Relaxed structures from a DFT study of Zr at the Σ5 (210)[001] symmetric tilt grain boundary in fcc Rh

They can include metastable forms and reference structures, such as a clean host or a free molecule. Learned potentials proposed many of the starting structures, and made any amorphous part.

A periodic cell (Rh150Zr), relaxed in r2SCAN with the first 25 atoms held:
151
Lattice="9.5015 -4.2492 0 0 8.4984 0 0 0 26.248" pbc="T T T"
Rh 6.651 -1.635 1.146
Rh 0.95 2.614 1.146
Rh 4.751 2.614 1.146
Rh 8.551 2.614 1.146
Rh 2.85 6.863 1.146
Rh 8.551 -3.368 1.787
Rh 2.85 0.881 1.787
Rh 6.651 0.881 1.787
Rh 0.95 5.13 1.787
Rh 4.751 5.13 1.787
Rh 8.551 -3.421 24.378
Rh 2.85 0.828 24.378
Rh 6.651 0.828 24.378
Rh 0.95 5.077 24.378
Rh 4.751 5.077 24.378
Rh 6.651 -1.704 25.025
Rh 0.95 2.545 25.025
Rh 4.751 2.545 25.025
Rh 8.551 2.545 25.025
Rh 2.85 6.794 25.025
Rh 0.95 0.021 26.214
Rh 4.751 0.021 26.214
Rh 8.551 0.021 26.214
Rh 2.85 4.27 26.214
Rh 6.651 4.27 26.214
Rh 4.751 -0.82 2.674
Rh 8.55 -0.816 2.673
Rh 2.852 3.433 2.673
Rh 6.65 3.43 2.675
Rh 0.95 7.677 2.678
Rh 0.95 1.709 3.542
Rh 6.651 -2.546 3.553
Rh 4.749 1.704 3.553
Rh 8.548 1.702 3.558
Rh 2.853 5.951 3.558
Rh 2.851 0.02 4.343
Rh 8.549 4.269 4.343
Rh 6.647 0.019 4.354
Rh 0.949 4.267 4.352
Rh 4.754 4.268 4.354
Rh 4.752 -1.69 5.214
Rh 8.55 -1.682 5.21
Rh 2.851 2.567 5.21
Rh 6.649 2.56 5.213
Rh 0.949 6.81 5.213
Rh 0.951 0.884 6.037
Rh 4.745 0.865 6.076
Rh 8.549 0.863 6.087
Rh 2.854 5.113 6.088
Rh 6.657 5.114 6.075
Rh 2.848 -0.822 6.855
Rh 6.652 -0.827 6.872
Rh 0.95 3.426 6.88
Rh 4.749 3.423 6.873
Rh 8.553 3.428 6.856
Rh 8.557 -2.519 7.742
Rh 2.845 1.731 7.742
Rh 6.648 1.712 7.745
Rh 0.95 5.974 7.729
Rh 4.754 5.962 7.745
Rh 0.95 0.045 8.524
Rh 4.74 0.014 8.583
Rh 8.554 0.015 8.617
Rh 2.848 4.265 8.618
Rh 6.662 4.263 8.584
Rh 6.632 -1.685 9.396
Rh 0.95 2.587 9.442
Rh 4.77 2.564 9.396
Rh 8.528 2.575 9.378
Rh 2.873 6.825 9.377
Rh 8.535 -3.391 10.287
Rh 6.625 0.834 10.272
Rh 2.868 0.859 10.286
Rh 0.95 5.096 10.315
Rh 4.776 5.083 10.273
Rh 0.951 7.68 10.905
Rh 8.538 -0.868 11.177
Rh 4.795 -0.831 11.184
Rh 2.865 3.382 11.175
Rh 6.607 3.419 11.184
Rh 8.424 1.679 11.845
Rh 2.976 5.929 11.844
Rh 6.643 -2.563 11.88
Rh 0.951 1.616 11.878
Rh 4.759 1.687 11.881
Rh 2.969 -0.012 13.073
Rh 6.672 -0.024 13.089
Zr 0.95 4.097 13.087
Rh 4.731 4.227 13.09
Rh 8.432 4.241 13.073
Rh 0.949 6.759 13.076
Rh 6.642 -2.605 14.287
Rh 0.951 1.574 14.286
Rh 4.759 1.644 14.286
Rh 8.447 1.643 14.329
Rh 2.955 5.892 14.329
Rh 4.794 -0.868 14.978
Rh 8.541 -0.906 14.989
Rh 2.863 3.343 14.988
Rh 6.609 3.381 14.979
Rh 0.952 7.634 15.266
Rh 8.538 -3.434 15.873
Rh 2.866 0.817 15.876
Rh 6.628 0.794 15.885
Rh 4.774 5.043 15.886
Rh 0.951 5.052 15.862
Rh 0.95 2.54 16.722
Rh 6.63 -1.729 16.766
Rh 4.772 2.521 16.766
Rh 8.527 2.531 16.791
Rh 2.875 6.78 16.791
Rh 8.553 -0.032 17.548
Rh 2.85 4.218 17.549
Rh 0.951 0 17.645
Rh 4.742 -0.031 17.579
Rh 6.661 4.219 17.578
Rh 8.555 -2.567 18.422
Rh 2.847 1.683 18.423
Rh 6.648 1.666 18.42
Rh 0.95 5.927 18.441
Rh 4.754 5.915 18.42
Rh 2.85 -0.871 19.31
Rh 6.652 -0.877 19.292
Rh 0.95 3.376 19.284
Rh 4.75 3.372 19.292
Rh 8.553 3.379 19.31
Rh 0.951 0.832 20.127
Rh 4.746 0.812 20.087
Rh 8.548 0.811 20.075
Rh 2.854 5.061 20.075
Rh 6.657 5.061 20.087
Rh 4.753 -1.741 20.954
Rh 8.551 -1.734 20.956
Rh 2.852 2.516 20.956
Rh 6.65 2.509 20.954
Rh 0.95 6.759 20.955
Rh 2.851 -0.035 21.825
Rh 6.648 -0.035 21.813
Rh 0.95 4.212 21.815
Rh 4.754 4.213 21.814
Rh 8.551 4.215 21.825
Rh 6.653 -2.601 22.609
Rh 4.75 1.648 22.609
Rh 8.549 1.646 22.605
Rh 0.95 1.653 22.621
Rh 2.853 5.895 22.605
Rh 4.752 -0.873 23.494
Rh 8.55 -0.869 23.494
Rh 2.852 3.38 23.495
Rh 6.651 3.377 23.493
Rh 0.95 7.625 23.49

A slab (Rh149Zr, net moment 5.1 μB), relaxed in r2SCAN with the first 25 atoms held:
150
Lattice="9.5015 -4.2492 0 0 8.4984 0 0 0 37.74" pbc="T T F"
Rh 8.548 -3.457 17.471
Rh 2.847 0.792 17.471
Rh 6.647 0.792 17.471
Rh 0.946 5.041 17.471
Rh 4.747 5.041 17.471
Rh 6.647 -1.758 18.122
Rh 0.947 2.491 18.122
Rh 4.747 2.491 18.122
Rh 8.548 2.491 18.122
Rh 2.847 6.74 18.122
Rh 0.947 0.028 19.313
Rh 4.747 0.028 19.313
Rh 8.548 0.028 19.313
Rh 2.847 4.278 19.313
Rh 6.647 4.278 19.313
Rh 6.647 -1.56 20.485
Rh 0.947 2.688 20.485
Rh 4.747 2.688 20.485
Rh 8.548 2.688 20.485
Rh 2.847 6.938 20.485
Rh 8.548 -3.306 21.118
Rh 2.847 0.943 21.118
Rh 6.647 0.943 21.118
Rh 0.946 5.192 21.118
Rh 4.747 5.192 21.118
Rh 2.846 -0.076 6.494
Rh 6.646 -0.076 6.494
Rh 0.945 4.174 6.494
Rh 4.746 4.174 6.494
Rh 8.546 4.174 6.494
Rh 6.646 -2.635 7.256
Rh 0.945 1.614 7.256
Rh 4.746 1.614 7.256
Rh 8.546 1.614 7.256
Rh 2.845 5.863 7.256
Rh 4.745 -0.954 8.012
Rh 8.545 -0.954 8.012
Rh 2.845 3.295 8.012
Rh 6.645 3.295 8.012
Rh 0.944 7.544 8.012
Rh 8.546 -3.464 8.923
Rh 2.845 0.785 8.923
Rh 6.646 0.785 8.923
Rh 0.945 5.034 8.923
Rh 4.745 5.034 8.923
Rh 6.646 -1.754 9.776
Rh 0.945 2.495 9.776
Rh 4.746 2.495 9.776
Rh 8.546 2.495 9.775
Rh 2.845 6.744 9.776
Rh 0.945 -0.071 10.595
Rh 4.746 -0.071 10.595
Rh 8.547 -0.071 10.595
Rh 2.846 4.178 10.595
Rh 6.646 4.179 10.595
Rh 8.547 -2.624 11.459
Rh 2.846 1.626 11.459
Rh 6.646 1.626 11.459
Rh 0.945 5.875 11.459
Rh 4.746 5.875 11.459
Rh 2.846 -0.932 12.316
Rh 6.647 -0.931 12.316
Rh 0.946 3.318 12.316
Rh 4.747 3.318 12.316
Rh 8.547 3.318 12.316
Rh 0.946 0.76 13.127
Rh 4.746 0.76 13.127
Rh 8.547 0.76 13.127
Rh 2.846 5.009 13.127
Rh 6.647 5.01 13.127
Rh 4.747 -1.781 14.018
Rh 8.547 -1.781 14.018
Rh 2.846 2.468 14.018
Rh 6.647 2.468 14.018
Rh 0.946 6.717 14.018
Rh 2.847 -0.082 14.872
Rh 6.648 -0.083 14.872
Rh 0.947 4.167 14.872
Rh 4.748 4.167 14.872
Rh 8.548 4.167 14.872
Rh 6.647 -2.648 15.671
Rh 0.946 1.601 15.671
Rh 4.747 1.601 15.67
Rh 8.547 1.601 15.67
Rh 2.846 5.85 15.67
Rh 4.747 -0.913 16.567
Rh 8.548 -0.913 16.567
Rh 2.848 3.337 16.567
Rh 6.648 3.336 16.567
Rh 0.947 7.586 16.567
Rh 4.747 -0.756 22.035
Rh 8.548 -0.757 22.035
Rh 2.847 3.494 22.035
Rh 6.648 3.494 22.035
Rh 0.947 7.743 22.035
Rh 6.648 -2.471 22.91
Rh 0.946 1.778 22.91
Rh 4.748 1.776 22.91
Rh 8.548 1.774 22.911
Rh 2.846 6.025 22.91
Rh 2.848 0.091 23.708
Rh 6.646 0.09 23.718
Rh 0.949 4.34 23.718
Rh 4.747 4.34 23.708
Rh 8.548 4.342 23.713
Rh 4.751 -1.616 24.589
Rh 8.548 -1.614 24.599
Rh 2.843 2.633 24.588
Rh 6.647 2.634 24.591
Rh 0.946 6.884 24.591
Rh 8.548 0.943 25.438
Rh 0.944 0.941 25.454
Rh 4.752 0.935 25.458
Rh 2.842 5.184 25.457
Rh 6.65 5.19 25.454
Rh 2.846 -0.751 26.263
Rh 6.654 -0.755 26.287
Rh 0.939 3.495 26.288
Rh 4.747 3.498 26.263
Rh 8.547 3.496 26.274
Rh 2.859 1.795 27.115
Rh 6.649 1.797 27.139
Rh 0.944 6.047 27.138
Rh 4.734 6.044 27.116
Rh 8.547 -2.441 27.163
Rh 0.947 0.114 27.974
Rh 4.757 0.108 27.98
Rh 8.547 0.102 28.024
Rh 2.834 4.357 27.98
Rh 6.645 4.363 27.975
Rh 6.66 -1.599 28.846
Rh 0.932 2.65 28.846
Rh 8.547 2.625 28.821
Rh 4.72 2.673 28.8
Rh 2.873 6.922 28.8
Rh 8.547 -3.36 29.712
Rh 2.864 0.924 29.692
Rh 6.644 0.941 29.728
Rh 0.947 5.19 29.729
Rh 4.727 5.173 29.693
Rh 4.768 -0.765 30.499
Rh 2.825 3.485 30.5
Rh 6.61 3.488 30.466
Rh 0.983 7.738 30.467
Zr 8.546 -0.704 30.77
Rh 4.73 1.796 31.246
Rh 2.863 6.045 31.247
Rh 6.617 -2.488 31.295
Rh 0.977 1.762 31.295
Rh 8.548 1.943 31.312

A slab (Rh149Zr, net moment 7.7 μB), relaxed in r2SCAN with the first 25 atoms held:
150
Lattice="9.5015 -4.2492 0 0 8.4984 0 0 0 37.74" pbc="T T F"
Rh 8.548 -3.457 17.471
Rh 2.847 0.792 17.471
Rh 6.647 0.792 17.471
Rh 0.946 5.041 17.471
Rh 4.747 5.041 17.471
Rh 6.647 -1.758 18.122
Rh 0.947 2.491 18.122
Rh 4.747 2.491 18.122
Rh 8.548 2.491 18.122
Rh 2.847 6.74 18.122
Rh 0.947 0.028 19.313
Rh 4.747 0.028 19.313
Rh 8.548 0.028 19.313
Rh 2.847 4.278 19.313
Rh 6.647 4.278 19.313
Rh 6.647 -1.56 20.485
Rh 0.947 2.688 20.485
Rh 4.747 2.688 20.485
Rh 8.548 2.688 20.485
Rh 2.847 6.938 20.485
Rh 8.548 -3.306 21.118
Rh 2.847 0.943 21.118
Rh 6.647 0.943 21.118
Rh 0.946 5.192 21.118
Rh 4.747 5.192 21.118
Rh 2.846 -0.075 6.494
Rh 6.646 -0.075 6.494
Rh 0.945 4.174 6.494
Rh 4.746 4.174 6.494
Rh 8.546 4.174 6.494
Rh 6.646 -2.635 7.256
Rh 0.945 1.614 7.256
Rh 4.746 1.614 7.256
Rh 8.546 1.614 7.256
Rh 2.845 5.863 7.256
Rh 4.745 -0.954 8.012
Rh 8.545 -0.954 8.012
Rh 2.845 3.295 8.012
Rh 6.645 3.295 8.012
Rh 0.944 7.544 8.012
Rh 8.546 -3.464 8.924
Rh 2.845 0.785 8.923
Rh 6.646 0.785 8.923
Rh 0.945 5.035 8.923
Rh 4.745 5.035 8.923
Rh 6.646 -1.754 9.776
Rh 0.945 2.495 9.776
Rh 4.746 2.495 9.776
Rh 8.546 2.495 9.776
Rh 2.845 6.744 9.775
Rh 0.946 -0.071 10.595
Rh 4.746 -0.071 10.595
Rh 8.547 -0.071 10.595
Rh 2.846 4.179 10.595
Rh 6.646 4.179 10.595
Rh 8.546 -2.624 11.459
Rh 2.846 1.626 11.459
Rh 6.646 1.626 11.459
Rh 0.945 5.875 11.459
Rh 4.746 5.875 11.459
Rh 2.846 -0.931 12.316
Rh 6.647 -0.931 12.317
Rh 0.946 3.318 12.316
Rh 4.747 3.318 12.316
Rh 8.547 3.318 12.316
Rh 0.946 0.76 13.127
Rh 4.746 0.76 13.127
Rh 8.547 0.76 13.127
Rh 2.846 5.01 13.127
Rh 6.647 5.01 13.127
Rh 4.747 -1.781 14.018
Rh 8.547 -1.781 14.018
Rh 2.846 2.468 14.018
Rh 6.647 2.468 14.018
Rh 0.946 6.717 14.018
Rh 2.847 -0.082 14.872
Rh 6.648 -0.083 14.872
Rh 0.947 4.167 14.872
Rh 4.747 4.167 14.872
Rh 8.548 4.167 14.872
Rh 6.647 -2.648 15.671
Rh 0.946 1.601 15.67
Rh 4.747 1.601 15.671
Rh 8.547 1.601 15.671
Rh 2.846 5.851 15.671
Rh 4.747 -0.913 16.567
Rh 8.548 -0.912 16.568
Rh 2.847 3.337 16.567
Rh 6.648 3.337 16.567
Rh 0.947 7.586 16.567
Rh 4.747 -0.754 22.034
Rh 8.545 -0.756 22.037
Rh 2.85 3.493 22.038
Rh 6.648 3.496 22.034
Rh 0.947 7.743 22.039
Rh 6.649 -2.475 22.906
Rh 0.947 1.781 22.914
Rh 4.747 1.775 22.907
Rh 8.546 1.777 22.913
Rh 2.848 6.027 22.913
Rh 2.845 0.093 23.714
Rh 6.65 0.089 23.717
Rh 0.947 4.348 23.694
Rh 4.745 4.338 23.717
Rh 8.55 4.342 23.714
Rh 4.747 -1.614 24.587
Rh 8.546 -1.619 24.598
Rh 2.847 2.631 24.598
Rh 6.647 2.635 24.587
Rh 0.946 6.881 24.6
Rh 4.767 0.927 25.435
Rh 6.628 5.176 25.435
Rh 0.947 0.947 25.472
Rh 8.54 0.937 25.464
Rh 2.854 5.187 25.464
Rh 2.847 -0.751 26.274
Rh 6.653 -0.751 26.279
Rh 0.946 3.503 26.26
Rh 4.739 3.498 26.279
Rh 8.546 3.498 26.273
Rh 8.536 -2.459 27.138
Rh 2.857 1.79 27.138
Rh 6.62 1.836 27.131
Rh 0.945 6.013 27.142
Rh 4.774 6.085 27.131
Rh 0.945 0.096 27.987
Rh 4.753 0.117 27.983
Rh 8.535 0.125 27.996
Rh 2.858 4.374 27.995
Rh 6.639 4.367 27.984
Rh 6.671 -1.591 28.826
Rh 4.721 2.658 28.826
Rh 8.539 2.664 28.819
Rh 2.854 6.913 28.819
Zr 0.945 2.666 28.952
Rh 6.639 0.931 29.712
Rh 0.945 5.246 29.739
Rh 4.753 5.181 29.713
Rh 8.524 -3.348 29.768
Rh 2.868 0.902 29.769
Rh 4.791 -0.776 30.516
Rh 6.601 3.474 30.517
Rh 0.946 7.782 30.52
Rh 8.485 -0.726 30.58
Rh 2.908 3.522 30.579
Rh 6.623 -2.478 31.277
Rh 4.771 1.771 31.276
Rh 8.526 1.835 31.263
Rh 2.868 6.083 31.263
Rh 0.946 1.762 31.361

A slab (Rh149Zr, net moment 5.8 μB), relaxed in r2SCAN with the first 25 atoms held:
150
Lattice="9.5015 -4.2492 0 0 8.4984 0 0 0 37.74" pbc="T T F"
Rh 8.548 -3.457 17.471
Rh 2.847 0.792 17.471
Rh 6.647 0.792 17.471
Rh 0.946 5.041 17.471
Rh 4.747 5.041 17.471
Rh 6.647 -1.758 18.122
Rh 0.947 2.491 18.122
Rh 4.747 2.491 18.122
Rh 8.548 2.491 18.122
Rh 2.847 6.74 18.122
Rh 0.947 0.028 19.313
Rh 4.747 0.028 19.313
Rh 8.548 0.028 19.313
Rh 2.847 4.278 19.313
Rh 6.647 4.278 19.313
Rh 6.647 -1.56 20.485
Rh 0.947 2.688 20.485
Rh 4.747 2.688 20.485
Rh 8.548 2.688 20.485
Rh 2.847 6.938 20.485
Rh 8.548 -3.306 21.118
Rh 2.847 0.943 21.118
Rh 6.647 0.943 21.118
Rh 0.946 5.192 21.118
Rh 4.747 5.192 21.118
Rh 2.845 -0.076 6.494
Rh 6.646 -0.075 6.494
Rh 0.945 4.174 6.494
Rh 4.746 4.174 6.494
Rh 8.546 4.174 6.494
Rh 6.646 -2.635 7.256
Rh 0.945 1.614 7.256
Rh 4.745 1.614 7.256
Rh 8.546 1.614 7.256
Rh 2.845 5.863 7.256
Rh 4.745 -0.954 8.012
Rh 8.545 -0.954 8.012
Rh 2.844 3.295 8.012
Rh 6.645 3.295 8.012
Rh 0.944 7.544 8.012
Rh 8.546 -3.464 8.923
Rh 2.845 0.785 8.923
Rh 6.646 0.785 8.923
Rh 0.945 5.035 8.923
Rh 4.745 5.034 8.923
Rh 6.646 -1.754 9.775
Rh 0.945 2.495 9.775
Rh 4.746 2.495 9.775
Rh 8.546 2.495 9.775
Rh 2.845 6.744 9.775
Rh 0.945 -0.071 10.595
Rh 4.746 -0.071 10.595
Rh 8.547 -0.071 10.595
Rh 2.846 4.179 10.595
Rh 6.646 4.179 10.595
Rh 8.546 -2.624 11.459
Rh 2.845 1.626 11.459
Rh 6.646 1.626 11.459
Rh 0.945 5.875 11.459
Rh 4.746 5.875 11.459
Rh 2.846 -0.931 12.316
Rh 6.647 -0.931 12.316
Rh 0.946 3.318 12.316
Rh 4.747 3.318 12.316
Rh 8.547 3.318 12.316
Rh 0.946 0.76 13.127
Rh 4.746 0.76 13.127
Rh 8.547 0.76 13.127
Rh 2.846 5.01 13.127
Rh 6.647 5.01 13.127
Rh 4.747 -1.781 14.018
Rh 8.547 -1.781 14.018
Rh 2.846 2.468 14.018
Rh 6.647 2.468 14.018
Rh 0.946 6.717 14.017
Rh 2.847 -0.083 14.872
Rh 6.648 -0.083 14.872
Rh 0.947 4.167 14.872
Rh 4.747 4.167 14.872
Rh 8.548 4.167 14.872
Rh 6.647 -2.648 15.671
Rh 0.946 1.601 15.671
Rh 4.747 1.601 15.671
Rh 8.547 1.601 15.671
Rh 2.846 5.851 15.67
Rh 4.747 -0.913 16.567
Rh 8.548 -0.912 16.567
Rh 2.847 3.337 16.567
Rh 6.648 3.337 16.567
Rh 0.947 7.586 16.567
Rh 4.748 -0.755 22.035
Rh 8.547 -0.756 22.036
Rh 2.848 3.494 22.036
Rh 6.647 3.494 22.035
Rh 0.947 7.742 22.038
Rh 6.646 -2.473 22.908
Rh 0.947 1.774 22.907
Rh 4.749 1.776 22.908
Rh 8.548 1.777 22.912
Rh 2.847 6.026 22.912
Rh 2.848 0.092 23.713
Rh 6.649 0.092 23.709
Rh 0.947 4.34 23.714
Rh 4.746 4.341 23.709
Rh 8.547 4.342 23.713
Rh 4.747 -1.614 24.59
Rh 8.543 -1.616 24.594
Rh 2.851 2.634 24.594
Rh 6.647 2.635 24.59
Rh 0.946 6.885 24.599
Rh 4.746 0.936 25.448
Rh 6.649 5.186 25.448
Rh 0.947 0.944 25.456
Rh 8.546 0.942 25.456
Rh 2.849 5.191 25.456
Rh 0.946 3.511 26.238
Rh 6.654 -0.755 26.275
Rh 2.842 -0.748 26.274
Rh 4.739 3.494 26.275
Rh 8.551 3.501 26.275
Rh 8.554 -2.447 27.146
Rh 2.839 1.803 27.145
Rh 6.646 1.805 27.129
Rh 4.747 6.054 27.129
Rh 0.946 6.047 27.161
Rh 0.946 0.119 27.996
Rh 4.764 0.104 27.952
Rh 8.547 0.103 27.98
Rh 2.846 4.353 27.98
Rh 6.629 4.354 27.953
Rh 6.654 -1.597 28.818
Rh 4.739 2.652 28.818
Rh 8.537 2.655 28.819
Rh 2.856 6.904 28.819
Rh 0.946 2.649 28.853
Rh 6.616 0.956 29.691
Rh 4.776 5.206 29.692
Rh 8.569 -3.338 29.763
Rh 2.823 0.912 29.762
Rh 0.944 5.109 29.754
Rh 4.752 -0.756 30.492
Rh 8.525 -0.761 30.529
Rh 2.869 3.491 30.53
Rh 6.641 3.492 30.491
Rh 0.945 7.694 30.474
Rh 8.528 1.789 31.249
Rh 2.866 6.04 31.249
Rh 6.649 -2.459 31.256
Rh 4.745 1.791 31.256
Zr 0.949 1.839 31.358

A slab (Rh149Zr, net moment 7 μB), relaxed in r2SCAN with the first 25 atoms held:
150
Lattice="9.5015 -4.2492 0 0 8.4984 0 0 0 37.74" pbc="T T F"
Rh 8.548 -3.457 17.471
Rh 2.847 0.792 17.471
Rh 6.647 0.792 17.471
Rh 0.946 5.041 17.471
Rh 4.747 5.041 17.471
Rh 6.647 -1.758 18.122
Rh 0.947 2.491 18.122
Rh 4.747 2.491 18.122
Rh 8.548 2.491 18.122
Rh 2.847 6.74 18.122
Rh 0.947 0.028 19.313
Rh 4.747 0.028 19.313
Rh 8.548 0.028 19.313
Rh 2.847 4.278 19.313
Rh 6.647 4.278 19.313
Rh 6.647 -1.56 20.485
Rh 0.947 2.688 20.485
Rh 4.747 2.688 20.485
Rh 8.548 2.688 20.485
Rh 2.847 6.938 20.485
Rh 8.548 -3.306 21.118
Rh 2.847 0.943 21.118
Rh 6.647 0.943 21.118
Rh 0.946 5.192 21.118
Rh 4.747 5.192 21.118
Rh 6.568 -0.031 6.406
Rh 1.023 4.218 6.406
Rh 2.907 -0.13 6.505
Rh 4.686 4.119 6.504
Rh 8.547 4.321 6.457
Rh 6.568 -2.651 7.22
Rh 1.024 1.599 7.22
Rh 8.547 1.709 7.209
Rh 4.706 1.628 7.27
Rh 2.885 5.877 7.27
Zr 8.546 -0.943 7.801
Rh 4.782 -0.956 8.04
Rh 2.808 3.293 8.039
Rh 6.645 3.309 7.989
Rh 0.946 7.559 7.989
Rh 8.546 -3.465 8.919
Rh 2.848 0.775 8.939
Rh 6.653 0.794 8.893
Rh 0.938 5.044 8.894
Rh 4.742 5.023 8.939
Rh 6.649 -1.766 9.776
Rh 0.943 2.483 9.777
Rh 4.728 2.51 9.78
Rh 8.546 2.462 9.761
Rh 2.864 6.76 9.78
Rh 0.94 -0.079 10.591
Rh 4.757 -0.07 10.601
Rh 8.547 -0.076 10.576
Rh 2.834 4.179 10.601
Rh 6.651 4.171 10.591
Rh 8.546 -2.62 11.447
Rh 6.647 1.621 11.45
Rh 2.858 1.617 11.475
Rh 0.944 5.871 11.45
Rh 4.734 5.867 11.475
Rh 2.846 -0.929 12.319
Rh 6.654 -0.931 12.311
Rh 0.939 3.318 12.311
Rh 4.747 3.32 12.318
Rh 8.547 3.313 12.31
Rh 0.944 0.762 13.124
Rh 4.751 0.76 13.125
Rh 8.547 0.769 13.148
Rh 2.842 5.009 13.125
Rh 6.649 5.011 13.124
Rh 4.747 -1.782 14.02
Rh 8.547 -1.778 14.017
Rh 2.845 2.468 14.021
Rh 6.644 2.47 14.014
Rh 0.948 6.719 14.014
Rh 2.848 -0.081 14.874
Rh 6.646 -0.082 14.872
Rh 0.949 4.167 14.872
Rh 4.747 4.168 14.874
Rh 8.548 4.167 14.87
Rh 6.647 -2.647 15.67
Rh 0.946 1.601 15.67
Rh 4.748 1.602 15.672
Rh 8.547 1.601 15.671
Rh 2.845 5.852 15.672
Rh 4.747 -0.912 16.568
Rh 8.548 -0.913 16.571
Rh 2.848 3.337 16.568
Rh 6.648 3.338 16.567
Rh 0.947 7.587 16.567
Rh 4.747 -0.757 22.038
Rh 8.548 -0.757 22.038
Rh 2.847 3.493 22.038
Rh 6.648 3.492 22.038
Rh 0.947 7.741 22.038
Rh 6.648 -2.474 22.91
Rh 0.947 1.775 22.91
Rh 4.747 1.775 22.91
Rh 8.548 1.775 22.911
Rh 2.847 6.025 22.91
Rh 2.847 0.09 23.712
Rh 6.648 0.09 23.712
Rh 0.947 4.339 23.712
Rh 4.747 4.339 23.712
Rh 8.548 4.339 23.712
Rh 4.747 -1.618 24.595
Rh 8.547 -1.618 24.595
Rh 2.846 2.631 24.595
Rh 6.647 2.631 24.595
Rh 0.946 6.881 24.595
Rh 0.947 0.937 25.454
Rh 4.747 0.937 25.454
Rh 8.548 0.937 25.454
Rh 2.847 5.186 25.454
Rh 6.648 5.186 25.454
Rh 2.846 -0.752 26.27
Rh 6.647 -0.752 26.27
Rh 0.946 3.498 26.27
Rh 4.746 3.497 26.27
Rh 8.547 3.498 26.27
Rh 8.547 -2.447 27.141
Rh 2.846 1.802 27.141
Rh 6.647 1.802 27.141
Rh 0.946 6.052 27.141
Rh 4.747 6.051 27.141
Rh 0.945 0.113 27.977
Rh 4.746 0.113 27.977
Rh 8.547 0.113 27.977
Rh 2.846 4.362 27.977
Rh 6.646 4.362 27.977
Rh 6.647 -1.593 28.813
Rh 0.946 2.657 28.813
Rh 4.746 2.657 28.813
Rh 8.547 2.657 28.813
Rh 2.846 6.906 28.813
Rh 8.546 -3.331 29.726
Rh 2.845 0.918 29.726
Rh 6.646 0.918 29.726
Rh 0.945 5.168 29.726
Rh 4.745 5.168 29.726
Rh 4.746 -0.763 30.488
Rh 8.547 -0.764 30.488
Rh 2.846 3.486 30.488
Rh 6.646 3.486 30.488
Rh 0.946 7.735 30.488
Rh 6.647 -2.457 31.246
Rh 0.946 1.792 31.246
Rh 4.747 1.792 31.246
Rh 8.547 1.792 31.246
Rh 2.846 6.041 31.246
